DFT results

Formula	Case	Theory	Remark	Result
vacant O site near the boundary between non-crystalline Al2O3 and non-crystalline In3GaZn2O8	3.9 Å into the amorphous In3GaZn2O8 from interface 1, at a site bonded to 1 Ga + 2 In + 1 Zn	HISS	one site in one model; a metastable level in HSE06; the glass itself may hold the carrier; not converged with the cell's size; a charge may be bound only by the small cell; the same calculation in HSE06 missed its lab check	ε(+1/0) − E_VBM, a-In3GaZn2O8 2.73 eV
an In vacancy with added 2 H near the interface of amorphous HfO2 on amorphous In3GaZn2O8	3.2 Å into the amorphous In3GaZn2O8 from interface 1	HISS	one site in one model; the passivant doesn't stay bonded at the defect; the same calculation in HSE06 missed its lab check	ε(+1/-1) − E_VBM, a-In3GaZn2O8 1.41 eV